- α-cristobalite SiO2(101) with 4.9 OCH3 per nm², etch step (*O)3Si(OCH3) + HF(g) + NH3(g) → (*O)3SiF + CH3OH(g) + NH3(g) (HF replacing OCH3, with NH3 as the proton's relay), 1.63 nm² cell: HSE06-D3(BJ)//r2SCAN+rVV10 (remark: r2SCAN+rVV10 missed its lab check on barriers; the saddle covers only part of the step) reaction barrier measured from the adsorbed initial state 0.55 eV, ΔETS vs. isolated reactants -0.49 eV, reverse barrier height measured from the adsorbed product state 0.53 eV, overall activation energy (maximum energy rise from any state to any later state, desorption included) 0.81 eV
- clean anatase TiO2 (001) slab, etch step ClF3(g) → ClF (near the surface, with no covalent bond to it) + 2 F (each on 1 Ti), with the surface's O-O formed, and Ti-O parted (ClF3 breaking its Cl-F bond), 1.28 nm² cell: r2SCAN+rVV10 (remark: not checked against measurements; no saddle was found; the surface is metastable, as it has a lower form) activation barrier from the start of the path 0.00 eV
- clean Ge(111)-(2×2) with adatoms, reaction GeCl4(g) → GeCl3* + Cl* (dissociative adsorption; GeCl3 goes to the Ge rest atom and Cl to the Ge adatom) at an adatom and the nearest rest atom (bare Ge and bare Ge), 1.66 nm² cell: rev-vdW-DF2//r2SCAN+rVV10 (remark: r2SCAN+rVV10 missed its lab check on barriers; the saddle may be that of another motion) activation energy with respect to the adsorbed reactant 0.00 eV, energy of the transition state above the separated reactants -0.50 eV, reverse barrier 1.26 eV, maximum uphill energy along the reaction pathway, from any state to any later one 0.00 eV
- bare AlN(10-10) slab, etch step (*F)(*NH)AlF2 → the surface without it + AlF3(g) (AlF3 leaving; once the site has reacted with 3 HF), 0.93 nm² cell: HSE06-D3(BJ)//r2SCAN+rVV10 (remark: not checked against measurements; a higher saddle may lie on the way; it's only for a move to another site; the saddle may be that of another motion) barrier from an intermediate, ΔEa 0.20 eV, reverse barrier height measured from the adsorbed product state 0.22 eV, overall activation energy (maximum energy rise from any state to any later state, desorption included) 4.11 eV